{"formula": "amorphous Si3N4 with surface densities of 4.3 NH2 and 4.3 NH per nm²", "case": "reaction [C5H7O2]* + Ru(dmpd)2 → dmpd* + [C5H7O2]Ru(dmpd) (Ru(dmpd)2 = bis(2,4-dimethylpentadienyl)ruthenium) at a full inhibitor layer of acetylacetone (enol) (bound by Hacac + NH2* → C5H7O2* + NH3; 3.4 per nm²), less one molecule per cell,, 1.16 nm² periodic slab, gas held at 10 Pa", "xc": "transition-state theory on r²SCAN+rVV10", "remark": "not checked against measurements; from a constrained structure, not a true saddle; its edge-sharing tetrahedra may be unusually reactive; one patch of a glass that a learned potential made; the slab has a lower form; with estimated vibrations", "log10 of the prefactor of the reaction from the adsorbed state in s⁻¹ (250 °C)": 12.9, "log10 of the rate constant of the reaction from the adsorbed state in s⁻¹ (250 °C)": -55.7}
{"formula": "bare Ru(0001)", "case": "reaction MoOF4 → MoF4* + O*, 1.01 nm² cell, gas at 10 Pa", "xc": "transition-state theory on r²SCAN+rVV10", "remark": "this method missed its lab check on sticking probabilities; a lower path may exist; a structure isn't fully relaxed; an unconfirmed saddle; the adsorbed molecule has a nearly broken bond; with estimated vibrations", "log10 of the prefactor of the reaction from the adsorbed state in s⁻¹ (250 °C)": 12.8, "log10 of the rate constant of the reaction from the adsorbed state in s⁻¹ (250 °C)": 8.9}
{"formula": "amorphous Ta2O5 with 4.7 OH per nm²", "case": "reaction O-H* + MoO2(acac)2 → O-MoO(OH)(acac)2* (MoO2(acac)2 = bis(acetylacetonato)dioxomolybdenum), 1.27 nm² cell, gas at 10 Pa", "xc": "transition-state theory on r²SCAN+rVV10", "remark": "this method missed its lab check on sticking probabilities; one patch of a glass that a learned potential made; the slab has a lower form; with estimated vibrations", "log10 of the prefactor of the reaction from the adsorbed state in s⁻¹ (250 °C)": 12.7, "log10 of the rate constant of the reaction from the adsorbed state in s⁻¹ (250 °C)": 3.8}
{"formula": "amorphous Al2O3 with 7.2 OH per nm²", "case": "reaction O-H* + Mo(PhEt)2 → O-Mo(PhEt)(PhEt·H)* (Mo(PhEt)2 = bis(ethylbenzene)molybdenum) at a full inhibitor layer of acetylacetone (enol) (bound by Hacac + OH* → C5H7O2* + H2O; 3.6 per nm²), 1.11 nm² cell, gas at 10 Pa", "xc": "transition-state theory on r²SCAN+rVV10", "remark": "not checked against measurements; a higher saddle may lie on the way; crowded by its periodic images; one patch of a glass that a learned potential made; the slab has a lower form; with estimated vibrations", "log10 of the prefactor of the reaction from the adsorbed state in s⁻¹ (250 °C)": 12.2, "log10 of the rate constant of the reaction from the adsorbed state in s⁻¹ (250 °C)": -32.1}
{"formula": "amorphous SiO2 with 4.1 OH/nm²", "case": "reaction O-H* + Ru(dmbd)(CO)3 → O-Ru(CO)3(dmbd·H)* (Ru(dmbd)(CO)3 = tricarbonyl(2,3-dimethylbutadiene)ruthenium) at a full inhibitor layer of trimethoxy(propyl)silane (bound by Si(nPr)(OMe)3 + H* → SiC5H13O2* + CH4O; 2.8 per nm²), less one molecule per cell,, 1.45 nm² periodic slab, gas held at 10 Pa", "xc": "transition-state theory on r²SCAN+rVV10", "remark": "not checked against measurements; an unconfirmed saddle; one patch of a glass that a learned potential made; the slab has a lower form; with estimated vibrations", "log10 of the prefactor of the reaction from the adsorbed state in s⁻¹ (250 °C)": 11.1, "log10 of the rate constant of the reaction from the adsorbed state in s⁻¹ (250 °C)": -8.4}
{"formula": "bare Mo(110)", "case": "reaction MoO2Cl2 → MoOCl2* + O* at a full inhibitor layer of ethanol (bound by EtOH → C2H5O* + ½ H2; 5.9 per nm²), 1.54 nm² cell, gas at 10 Pa", "xc": "transition-state theory on r²SCAN+rVV10", "remark": "not checked against measurements; from a constrained structure, not a true saddle; the adsorbed precursor is ionized, so this holds only at about one per cell; the inhibitors move aside, over an unknown barrier; the rate leaves out the wait in a deeper state, so may be far too fast; the top may be a constrained point on the way into the layer; with estimated vibrations", "log10 of the prefactor of the reaction from the adsorbed state in s⁻¹ (400 °C)": 12.2, "log10 of the rate constant of the reaction from the adsorbed state in s⁻¹ (400 °C)": 9.5}
{"formula": "pristine W(110)", "case": "reaction [S]* + HfCl4 → Cl* + [S]HfCl3* at a full inhibitor layer of butanethiol (bound by BuSH → C4H9* + S* + ½ H2; 2.7 per nm²), 1.48 nm² periodic slab, gas held at 10 Pa", "xc": "transition-state theory on r²SCAN+rVV10", "remark": "not checked against measurements; an unconfirmed saddle; the top may be a constrained point on the way into the layer; with estimated vibrations", "log10 of the prefactor of the reaction from the adsorbed state in s⁻¹ (250 °C)": 11.8, "log10 of the rate constant of the reaction from the adsorbed state in s⁻¹ (250 °C)": 8.2}
{"formula": "amorphous MoO3 surface bearing 4.1 OH groups per square nanometer, a model of the native oxide on Mo metal", "case": "reaction HfCp2Me2 → Hf(C5H5)2Me* + Me* (HfCp2Me2 = bis(cyclopentadienyl)dimethylhafnium), 1.46 nm² periodic slab, gas held at 10 Pa", "xc": "transition-state theory on r²SCAN+rVV10", "remark": "this method missed its lab check on sticking probabilities; an upper limit; from a constrained structure, not a true saddle; one patch of a glass that a learned potential made; with estimated vibrations", "log10 of the prefactor of the reaction from the adsorbed state in s⁻¹ (250 °C)": 12.3, "log10 of the rate constant of the reaction from the adsorbed state in s⁻¹ (250 °C)": 2.9}
{"formula": "H/Si(100)-(2×1) at one H per dimer atom", "case": "reaction Si-H* + Si2Cl6 → Si-Si(SiCl3)Cl2* + HCl, 1.18 nm² periodic slab, gas held at 10 Pa", "xc": "transition-state theory on r²SCAN+rVV10", "remark": "this method missed its lab check on sticking probabilities; with estimated vibrations", "log10 of the prefactor of the reaction from the adsorbed state in s⁻¹ (250 °C)": 12.7, "log10 of the rate constant of the reaction from the adsorbed state in s⁻¹ (250 °C)": -4.9}
{"formula": "Cu2O(100) with a bridging OH density of 5.6 nm⁻², as a model of the native oxide on Cu", "case": "reaction Hf(NMe2)4 → Hf(NMe2)3* + NMe2* (Hf(NMe2)4 = tetrakis(dimethylamido)hafnium) at a full inhibitor layer of butylphosphonic acid (bound by BuPO3H2 + OH* → PC4H10O3* + H2O; 5.6 per nm²), 1.43 nm² periodic slab, gas held at 10 Pa", "xc": "transition-state theory on r²SCAN+rVV10", "remark": "not checked against measurements; a surface atom is drawn up, over an unknown barrier; an inhibitor lifts off the surface, over an unknown barrier; from a constrained structure, not a true saddle; includes a rearrangement of the surface; its electronic state is in doubt; with estimated vibrations", "log10 of the prefactor of the reaction from the adsorbed state in s⁻¹ (250 °C)": 10.4, "log10 of the rate constant of the reaction from the adsorbed state in s⁻¹ (250 °C)": -52.5}
{"formula": "bare Co(0001)", "case": "reaction [C2H3O2]* + Ru(tmm)(CO)3 → [C2H3O2]Ru(tmm)(CO)2* + CO (Ru(tmm)(CO)3 = tricarbonyl(trimethylenemethane)ruthenium) at a full inhibitor layer of acetic acid (bound by AcOH → C2H3O2* + ½ H2; 6.8 per nm²), less one molecule per cell,, 1.47 nm² cell, gas at 10 Pa", "xc": "transition-state theory on r²SCAN+rVV10", "remark": "not checked against measurements; an upper limit; from a constrained structure, not a true saddle; the true top may be higher; with estimated vibrations", "log10 of the prefactor of the reaction from the adsorbed state in s⁻¹ (250 °C)": 12.2, "log10 of the rate constant of the reaction from the adsorbed state in s⁻¹ (250 °C)": -4.9}
{"formula": "pristine TiN(100)", "case": "reaction AlMe2(OiPr) → C5H12AlO* + H* (by C-H scission, with the H going to the surface's N; AlMe2(OiPr) = isopropoxodimethylaluminium), 1.16 nm² periodic slab, gas held at 10 Pa", "xc": "transition-state theory on r²SCAN+rVV10", "remark": "this method missed its lab check on sticking probabilities", "log10 of the prefactor of the reaction from the adsorbed state in s⁻¹ (250 °C)": 12.0, "log10 of the rate constant of the reaction from the adsorbed state in s⁻¹ (250 °C)": -0.2}